{"compound": "ZnMoO3", "space_group": "R3c", "method": "r2SCAN", "D(E) averaged from about 0.2 eV below to about 0.2 eV above EF [states/eV per atom]": 0.554}
{"compound": "YMnSb2", "space_group": "P4/nmm", "method": "PET-OMat-S (machine-learned potential)", "GH [GPa]": 33.42, "Young's modulus (Voigt–Reuss–Hill average) [GPa]": 81.35, "VRH Poisson's ratio": 0.217, "longitudinal sound speed in the polycrystalline material [km/s]": 3.708, "polycrystalline shear wave velocity [km/s]": 2.229, "Debye temperature from elastic constants [K]": 254.8}
{"compound": "SrLiSb", "space_group": "P63/mmc", "method": "optPBE-vdW", "Debye temperature from elastic constants [K]": 276.5}
{"compound": "V5Ru3", "space_group": "P4/mmm", "method": "PET-OMAD-S (machine-learned potential)", "formation energy [eV/atom]": -0.3}